r2SCAN+rVV10//rev-vdW-DF2 predicts that the reaction Al(CH3CH(CH2)CH3)3Cl* + NiCl* → Al(CH3CH(CH2)CH3)2Cl* + Ni(CH3CH(CH2)CH3)Cl* on Al-terminated Ni2Al3(10-11) (remark: this method puts whole depositions too far uphill) has a reaction energy (each species adsorbed separately) of -0.60 eV.
HSE06 on r2SCAN+rVV10 geometries gives ZrO2:(Gd,F) in the polar Pca2₁ phase, 12.5% cation-site Gd and 6.25% anion-site F (stress-free, one quasi-random Zr28Gd4O60F4 cell, lowest unconstrained path found for polarization reversal in 32 formula units) (remark: 4f levels left out) a calculated band gap (at the transition state) of 5.59 eV.
PBEsol on rescaled r2SCAN geometries gives a self-supporting film (orientation (0001), thickness 1.09 nm) of tantalum disilicide (space group P6222, #180) (5 atomic layers, 300 K, current along [10-10]) (remark: not checked against measurements) a ballistic conductance per width (Fermi level shifted by -0.2 eV) of 7.16 G₀/nm, a ballistic conductance per width (Fermi level shifted by -0.1 eV) of 7.80 G₀/nm, a ballistic conductance per width (Fermi level shifted by +0.1 eV) of 8.65 G₀/nm and a ballistic conductance per width (Fermi level shifted by +0.2 eV) of 7.73 G₀/nm.
LAK on r2SCAN geometries gives a Ga atom (bonded to 4 O at 1.81 to 1.88 Å) in Ga2O3 with an amorphous structure (defect-free, quenched sample 6) (remark: such values missed their lab check; a learned potential made the glass) a quadrupole coupling C_Q of ⁷¹Ga of 13.6 MHz.
LC-ωPBE-D3(BJ)/SMD//B3LYP-D4 gives the reaction of F⁻ and NH4⁺ with Ge(OH)3-GeH3 in water breaking the Ge-Ge bond (cluster model of Ge) (3 further explicit waters, etchant at 1 mol/L, its parts already together, associative path) (remark: this method missed its lab check) a Gibbs energy of the reactant complex relative to the separated reactants (25 °C) of 26.2 kJ/mol, a Gibbs energy of the first transition state relative to the separated reactants (Ge-F forms, 25 °C) of 36.8 kJ/mol, a Gibbs energy of the first intermediate relative to the separated reactants (adduct, 25 °C) of 36.3 kJ/mol, a Gibbs energy of the second transition state relative to the separated reactants (Ge-Ge breaks, 25 °C) of 147.2 kJ/mol, a Gibbs energy of the second intermediate relative to the separated reactants (with the bond broken and a new group on the center, 25 °C) of 141.9 kJ/mol and a Gibbs energy of the third transition state relative to the separated reactants (H transfer, 25 °C) of 144.8 kJ/mol.
r2SCAN+rVV10 predicts that the band of the bend of NH bonded to three Al (the lower in wavenumber of 2 such; one mode per cell) at the reacting site after the step O-H* + HfCl4 → O-HfCl3* + HCl on AlN(10-10), with one OH on each top Al and one H on each top N (0.9 nm² cell) (remark: the product may have lower forms) has a harmonic wavenumber of 960 cm-1.
rev-vdW-DF2 gives BH3 adsorbed on Br-precovered Mo(321) with 7.2 Br atoms per nm² (1.11 nm² cell) a net Bader charge on the adsorbate of -0.78 e, a work function change on adsorption of 0.09 eV and a highest harmonic wavenumber of the adsorbate of 2022 cm-1.
PBEsol on r2SCAN+rVV10 geometries gives a shorted capacitor of polar (Pca21) HfO2 (111) between Ru(0001) electrodes (8 cation planes thick, hcp Ru strained to fit the film, abrupt single-domain model, polarization counted from cubic fluorite) (remark: the same calculation in r2SCAN+rVV10 missed its lab check; includes any change in the interface's bonding) a change in the electron barrier on polarization switching (pointing away from the electrode minus toward it) of -0.22 eV.
r2SCAN gives an O atom (bonded to 4 Zn; 2.83 Å from the defect) at interstitial H (charge -1; as H on metal; nearest metals In at 1.8 Å, Zn at 1.9 Å, Zn at 2.5 Å, Zn at 3.0 Å and Zn at 3.0 Å) in amorphous In-Ga-Zn oxide (In:Ga:Zn = 1:3:6) (remark: not checked against measurements; a learned potential made the glass; usually not the lowest form at this charge; without the cell's charged background, about 0.2 eV higher per unit of positive charge; with the core hole its sign may differ) an initial-state O 1s binding-energy shift (relative to its element's mean in the defect-free film) of -0.34 eV and an initial-state O 1s binding-energy shift (relative to the same atom without the defect) of 0.03 eV.
ωB97M-V/C-PCM//B3LYP-D4 gives the wet-etch reaction in which aqueous HF2⁻ breaks the Si-Si bond of silicon modeled as a Si(SiH3)F2-SiH3 cluster (6 further explicit waters, etchant at 1 mol/L, associative path) (remark: this method missed its lab check; no saddle was found, so a constrained structure stands in for it) a Gibbs energy of the third transition state relative to the separated reactants (Si-Si breaks, 25 °C) of 51.2 kJ/mol.
r2SCAN on r2SCAN+rVV10 geometries predicts that intact adsorbed SiBr4 on bare (111)-oriented rhodium surface (coverage 1.01 per nm²) (remark: at best metastable, as a reacted form is lower) has a work function with the adsorbate of 4.11 eV.
r2SCAN+rVV10 gives the etch step Cl2(g) → Cl (on a further Ge) + Cl (on a further Si), with the surface's Ge-Si parted (the first reaction of Cl2 near the Si-Ge dimer bond of (*GeH)(*Si)2SiH) on Si0.5Ge0.5(100)-(2×1), with one H on each dimer atom (at a site with one Si that starts bonded to H at 1.49, Si at 2.35, Si at 2.36 and Ge at 2.46 Å, 1.22 nm² cell) (remark: one random arrangement of the alloy) a Cl-Cl distance at the transition state (a bond that the reaction breaks) of 2.28 Å.
r2SCAN gives the Br–vacancy complex in tantalum (space group Im-3m, #229) (Br next to 11 Ta) a Bader charge of Br of -0.85 e and a Bader volume of Br of 19.9 Å³.
harmonic transition-state theory on RPBE//rev-vdW-DF2 gives the reaction Ru(C2H5)Cp(CO)2* → Ru(C2H5)(CO)2* + (Cp)* on Ru(10-15) precovered with 8.9 O per nm² (1.69 nm² cell) (remark: the layer rearranges into a higher form than its reference, and a lower one may exist; the layer has a lower arrangement that the search missed; the search may have missed a lower arrangement of the layer; DFT didn't follow the whole path; may be too fast, as any rise to the separated fragments isn't counted) a log10 of the forward rate constant in s⁻¹ (200 °C) of -14.5, a log10 of the forward rate constant in s⁻¹ (300 °C) of -9.7 and a log10 of the forward rate constant in s⁻¹ (400 °C) of -6.3.
PBEsol gives the band of the O-H stretch of hydrogen-bonded OH bonded to Si (one mode per cell) at the reacting site before the step Zn-O-H* + Hf(NMe2)4 → Zn-O-Hf(NMe2)3* + HNMe2 (earlier: ZnMe2 binds at O-H and loses Me as CH4, then H2O replaces the grafted group's Me with OH, releasing CH4) on α-cristobalite SiO2(101) surface with 4.9 single silanol groups per nm² (1.6 nm² cell) (remark: such values missed their lab check in r2SCAN+rVV10) a harmonic wavenumber of 2626 cm-1.
HSE06 predicts that an unsaturated bond on a C atom bonded to three Si atoms, close to the interface of Al2O3 on 4H-SiC(0001) (0.9 Å into the 4H-SiC from interface 2, the C face, (000-1), of 4H-SiC against Al2O3, total charge 0, reaction: C• + H2 → C-H + H) (remark: one path at one site in one model; this method missed its lab check) has a reaction energy from separated reactants to separated products of 0.26 eV.